First-principles data

DFT-PBEsol gives Al2OSr6 (Fm-3m, cubic) a lowest optical-branch frequency at the BZ center (negative for an imaginary mode) of -42.05 cm⁻¹.